With LC-ωPBE-D3(BJ)/SMD//B3LYP-D4, we obtain for the Si-N cleavage reaction in silicon nitride wet etching by aqueous OH⁻ (model cluster SiH(OH)2-NHSiH3) (microsolvated by 3 extra waters, 1 mol/L etchant, associative route) (remark: this method missed its lab check; ωB97M-V's Si-N barriers are far below those from measured etch rates) an effective activation Gibbs energy at 25 °C (maximum rise above the lowest preceding minimum, reactants included) of 45.6 kJ mol⁻¹ and a log10 of the Eyring rate constant per bond (s⁻¹) at 25 °C and 1 M etchant of 4.8.
With ωB97M-V//ωB97X-D3(BJ), we obtain for gaseous Ta(NH2)⁺ (quartet, cation of: amidotantalum) (remark: the doublet is spin-contaminated, so the true gap may differ much; a ground state's spin is unsure) an electronic energy of the doublet relative to the quartet of 0.09 eV.
With transition-state theory on ωB97M(2)//PBE0-D3(BJ), we obtain for the gas-phase reaction Al(hfac)3 + H2O → Al(OH)(hfac)2 + Hhfac (hfac: hexafluoroacetylacetonato) (remark: not checked against measurements; the saddle lies below the separated products; the barrier from the reactants' complex may be much higher) a log10 of the rate per molecule in s⁻¹ at a co-reactant partial pressure of 100 Pa and 200 °C of -7.2, a log10 of the rate per molecule in s⁻¹ at a co-reactant partial pressure of 100 Pa and 300 °C of -5.4 and a log10 of the rate per molecule in s⁻¹ at a co-reactant partial pressure of 100 Pa and 400 °C of -4.2.
With DD-r2SCAN, we obtain for Sb incorporated on the Si sublattice in β-Si3N4 (M_tot = 1 μ_B at q = 0, M_tot = 0 μ_B at q = -1, metastable state at q = -1) (remark: one charge is never the lowest (negative U)) a mass-weighted displacement ΔQ between charge states 0 and -1 of 2.53 amu^½ Å and a max. atomic displacement, 0/-1 of 0.29 Å.
Calculations on cubic Al3Sc (space group Pm-3m, no. 221) with RPBE (remark: not checked against measurements) yield a Schottky defect formation energy per formula unit, non-interacting defects of 4.32 eV, a formation energy of a well-separated antisite pair of 3.06 eV, an aluminum vacancy-interstitial pair formation energy, defects far apart of 3.91 eV and a scandium vacancy-interstitial pair formation energy, defects far apart of 5.06 eV.
Calculations on CH2N adsorbed on Al-terminated Al3Ti(110) with optB88-vdW//rev-vdW-DF2 (remark: the same calculation in rev-vdW-DF2 missed its lab check) yield a formation energy E_f with respect to gaseous CH4, NH3 and H2 of 0.44 eV.
With harmonic transition-state theory on optB88-vdW//rev-vdW-DF2, we obtain for the reaction Ru(dmpd)2* → Ru(CH3C(CH)CHC(CH2)CH3)(dmpd)* + H* on Ru(0001) precovered with 10.1 H per nm² (1.59 nm² cell, dmpd: 2,4-dimethylpentadienyl) (remark: the same calculation in rev-vdW-DF2 missed its lab check on clean surfaces' barriers; the barrier may be too high, as the path starts above the reactants' lowest state; the search may have missed a lower arrangement of the layer; any barrier to entering the layer is left out; only an estimate, as no saddle converged; may be too fast, as any rise to the separated fragments isn't counted) a log10 of the unblocked reaction probability per gas-surface encounter at 300 °C (no blocking by the layer) of -2.5.
Calculations on the solution-phase reaction HF + SiF(OH)2(OSiF3) → SiF4 + SiF(OH)3 (solvent: water) (in pure water, 1 M undissociated molecules, continuum solvation only) with ωB97M-V/SMD//B3LYP-D4 (remark: checked against only a few measurements; the continuum hydrates HF too weakly) yield a Gibbs free energy of reaction at 25 °C of -16.0 kJ mol⁻¹ and a reaction electronic energy of -7.9 kJ mol⁻¹.
Calculations on the band of the bend of OH bonded to Si (mixed with the Si-O stretch of OH bonded to Si; motion of the slab's own bonds; the higher in wavenumber of 2 such; one mode per cell) at the reacting site before the step O-H* + O-Hf(NEtMe)3* → (O)2Hf(NEtMe)2* + HNEtMe (earlier: Hf(NEtMe)4 binds at O-H and loses NEtMe as HNEtMe) on amorphous SiO2 with 4.1 OH per nm² (1.5 nm² cell) with rev-vdW-DF2 (remark: not checked against measurements; one small patch, and a learned potential made the glass) yield an absolute IR intensity A per cell (E-field perpendicular to the surface) of 1.2 km/mol.
Calculations on Co interstitial in a-Si3N4 (lowest-energy site per supercell, averaged over supercells) with DD-PBE0 on r2SCAN geometries (remark: not checked against measurements; a learned potential made the glass; the guest binds to a flaw of the glass in some cells; this method may prefer other sites) yield a (1-/0) defect level above the top of the valence band of 3.05 eV.
With HSE06 on r2SCAN geometries, we obtain for an In atom (bonded to 5 O at 2.08 to 2.18 Å) in amorphous oxide with a metal composition of In:Ga:Zn = 2:2:1 (pristine, quenched model 4) (remark: such values missed their lab check, which had only other elements; a learned potential made the glass) a ¹¹⁵In quadrupolar coupling constant C_Q of 241 MHz.
Calculations on the reaction Ru(dmbd)(CO)3 → Ru(dmbd)(CO)2* + CO (Ru(dmbd)(CO)3 = tricarbonyl(2,3-dimethylbutadiene)ruthenium) on wurtzite CoO(0001) with 5.7 bridging OH per nm² (a model of cobalt's native oxide) (1.40 nm² cell, gas at 10 Pa) with transition-state theory on optB88-vdW//r2SCAN+rVV10 (remark: r2SCAN+rVV10 missed its lab check on sticking probabilities; a lower path may exist; this method nearly closes the oxide's gap) yield a log₁₀ of the net reaction rate per surface site (s⁻¹) at 150 °C, side reactions ignored of -6.0, a log₁₀ of the net reaction rate per surface site (s⁻¹) at 250 °C, side reactions ignored of -5.2, a log₁₀ of the net reaction rate per surface site (s⁻¹) at 350 °C, side reactions ignored of -4.7 and a log₁₀ of the net reaction rate per surface site (s⁻¹) at 450 °C, side reactions ignored of -4.3.
With r²SCAN, we obtain for asymmetric coincidence-site-lattice GB in bcc Mo, Σ = 75, 52.2°, (3 -4 0)/(2 -11 10), with N interstitial (site ranked 76 of 147 by stability with a machine-learned interatomic potential (1 = most stable), 0.67 solute atoms/nm²) a shortest N-Mo contact of 1.95 Å, a Bader charge of the N solute of -1.55 e and a Voronoi polyhedron volume of the N impurity of 9.7 Å³.
Calculations on Cu 2-atom cluster on dimerized Si(100)-(2×1) carrying a single Cl on every dimer atom (energetically preferred 3D or upright adsorption geometry) with r2SCAN+rVV10 yield a shortest Cu-Cu distance in the cluster of 2.23 Å, a d_min to surface Cl of 2.28 Å, a net Bader charge of the cluster of 0.24 e, a total Hirshfeld spin moment of the cluster of 0.0 μB and an E_adh (vs. isolated cluster at its as-adsorbed geometry, positive if bound) of 0.98 eV.
With LDA, we obtain for vacancy-compensated Gd-doped Hf0.5Zr0.5O2 (monoclinic, P21/c) with 6.25% Gd on cation sites and 1.56% vacancies on O sites (fully relaxed, single Hf15Zr15Gd2O63 SQS) an average low-frequency dielectric constant at constant strain of 18.2, a smallest eigenvalue of the static ε_r tensor at zero strain change of 15.3, an intermediate principal value of the clamped static dielectric tensor of 18.7 and a largest principal static relative permittivity ε^S of 20.5.
Calculations on an N atom (bonded to 2 H and C, and to Al of the surface) of intact adsorbed aniline on bare α-Al2O3(0001) (coverage 0.73 per nm²) with PBEsol ΔSCF on r2SCAN+rVV10 geometries yield a binding energy E_b of the nitrogen 1s level with respect to the vacuum level of the surface without adsorbates (calibrated to one measured line) of 406.95 eV.
With r2SCAN+rVV10, we obtain for the reaction Zr-O + H2O → Zr-OH + H-O of one molecule with one Zr-O bond in amorphous-phase ZrSiO4 (at one 1.99 Å bond picked as typical, with the attacked Zr bonded to 8 O, and the leaving O to 1 Si and 1 Zr at an angle of 160° to the bond, with the molecule beside it, before it reacts) (remark: a learned potential made the glass; other bonds change too) a distance between the attacked Zr and the leaving O of 2.07 Å, a Zr···O separation of the attacked centre and the guest molecule's O of 3.80 Å, a distance between the attacking molecule's oxygen and the transferring hydrogen of 1.03 Å and an O(leaving)–H(transferred) distance of 1.48 Å.
Calculations on the gas-phase dissociative electron attachment e⁻ + RuOF4 → RuF4 + O⁻ with CCSD(T)//ωB97X-D3(BJ) (remark: not checked against measurements; some of this molecule's thresholds have a large triples correction) yield a thermochemical threshold at 0 K of 2.14 eV.
With ωB97M-V//ωB97X-D3(BJ), we obtain for gaseous TiCpBr⁻ (anion of: bromo(cyclopentadienyl)titanium) (remark: a ground state's spin is unsure) a multiplicity of the most stable spin state of 4.
Calculations on interstitial Cl in wurtzite BeO (space group P63mc) with r²SCAN yield a Bader charge on Cl for defect charge state q = +2 of 0.45 e.
Calculations on the CCHCO* fragmentation step giving CHC* + CO* on an Rh(211) slab with rev-vdW-DF2 (remark: not checked against measurements) yield a ΔE_rxn (species adsorbed separately) of -1.07 eV.
With HSE06 on r2SCAN geometries, we obtain for an O atom (bonded to 2 In and 2 Zn; 3.35 Å from the defect) at an O vacancy holding one H (charge +1; as H on metal; the missing O was bonded to 1 In, 1 Ga and 1 Zn; nearest metals Ga at 1.8 Å, Zn at 2.1 Å, In at 2.4 Å, Zn at 3.0 Å and Ga at 3.5 Å) in InGaZnO4 with an amorphous structure (remark: such values missed their lab check; a learned potential made the glass; includes a lasting rearrangement of the glass) a ¹⁷O QCC (C_Q) of 2.06 MHz.
With HSE06, we obtain for Al incorporated on the Ge sublattice in rutile GeO2 (space group P4_2/mnm, no. 136) (most stable configuration of each charge state) (remark: not checked against measurements) a relaxation volume at charge -1, Fermi level at the top of the valence band of -0.1 Å³, a V_rel (q = -1, E_F = CBM) of -8.5 Å³, a sensitivity of the defect formation energy to biaxial tensile strain in the (001) plane, charge state -1, electron chemical potential at the VBM of -4 meV/% and a linear coefficient of E_f(ε) for uniaxial stress in the [100] direction, ε > 0 in tension, charge state -1, ε_F at the VBM of -1 meV/%.
With dielectric-dependent range-separated hybrid r2SCAN, we obtain for Mo-site Mg in free-standing 2H-MoTe2 single layer (remark: the defect holds the carrier little better than the perfect sheet does; such values missed their lab check) a (2-/1-) defect level above the top of the valence band of 1.72 eV, a (2-/1-) defect level below the bottom of the conduction band of 0.18 eV and a (-1/-2) charge transition level relative to the vacuum level of -3.67 eV.
With PBEsol, we obtain for the tetragonal (P42/nmc) phase of ZrO2 doped with Al on 6.25% of cation sites, with 1.56% of the O sites vacant for charge compensation (in-plane lattice fixed to the polar phase's (111) plane at -2% biaxial strain, most stable orientation of this phase, one Zr30Al2O63 special quasirandom structure) (remark: not checked against measurements) a minimum pseudocubic lattice parameter of 5.046 Å, a median of the three pseudocubic lattice parameters of 5.054 Å and a longest cell edge in the pseudocubic setting of 5.192 Å.
Calculations on the gas-phase reaction WOI4 → WOI3 + I with CCSD(T)//PBE0-D3(BJ) (remark: not checked against measurements) yield an enthalpy change for the reaction at 298 K of 115.1 kJ mol⁻¹.
Calculations on an unsupported 8-cation-layer HfO2 (100) slab cleaved from the tetragonal P42/nmc phase (clean (1×2) slab, indexed to a 3.6 Å × 3.6 Å × 5.2 Å cell) with one-shot HSE06 on r2SCAN+rVV10 orbitals and geometries (remark: not checked against measurements; it may have no barrier to the lower form; only metastable) yield a specific surface energy (mean of both faces) of 1.52 J/m^2 and a ΔE vs. bulk monoclinic (P21/c) of 592.2 meV per cation.
Calculations on the aqueous oxidation of the Ga-As bond of GaCl2(H2O)-AsH2 (a cluster model of GaAs) by H2O2 (3 further explicit waters, etchant at 1 mol/L, multistep oxidation) with B3LYP-D4/C-PCM (remark: this method missed its lab check; B3LYP-D4 and ωB97M-V disagree, so the saddle may be misplaced; the metal has fewer neighbors than in many solids, so may react far more easily than its film; the metal may hold too few waters; ωB97M-V's barriers on metals are below measured ones) yield a Gibbs free energy increase at 25 °C between the two points that define the ωB97M-V barrier of 65.3 kJ mol⁻¹.
Calculations on the C vacancy at the Si core of the basal 30° Shockley partial in SiC (space group P63mc) (4H polytype, Burgers vector 1/3⟨1-100⟩, line along ⟨11-20⟩, glide plane (0001), core structure: glide set, with its core atoms paired along the line, one defect per 12.3 Å of line) with HSE06 on r2SCAN geometries (remark: the same calculation in r2SCAN missed its lab check in Si) yield a defect–dislocation binding energy at midgap E_F, q = 0 at the core and q = +2 in the bulk, positive for attraction of 2.06 eV, a dislocation binding energy of the defect with charge +2, positive if attractive of 1.08 eV, a dislocation binding energy of the defect with charge +1, positive if attractive of 1.71 eV, a dislocation binding energy of the defect with charge 0, positive if attractive of 2.32 eV and a dislocation binding energy of the defect with charge -1, positive if attractive of 2.30 eV.
With CCSD(T)//ωB97X-D3(BJ), we obtain for the gas-phase conversion of SiH2Cl2 to SiH3SiHCl2 via silylation by Si2H6 with release of SiH4 (remark: not checked against measurements) a ΔH‡ (298 K, singlet path, vs. separated reactants) of 260.7 kJ mol⁻¹.
Calculations on an Cu atom inserted into amorphous SiOCN containing 11% H (+1 charge state, Fermi level at the middle of the gap, averaged over supercells using the most stable site in each) with HSE06 on r2SCAN geometries (remark: not checked against measurements; the glass is a bond-switching model) yield an incorporation energy relative to an isolated Cu atom of -1.45 eV.
With r²SCAN, we obtain for interstitial F at the metastable form of the coincidence interface of Al-terminated θ-CuAl2(001) with Ta-terminated WC-type TaN(0001) (one solute atom per 1.08 nm², matched at 3:15 surface cells, rotated by 15°, TaN strained by 0.1% and -3.7%) (remark: not checked against measurements; an idealized interface, with no sites tried inside the TaN; the clean interface may be only metastable) an E_seg at the most stable site, relative to a bulk CuAl2 interstitial site (negative = bound) of -0.84 eV.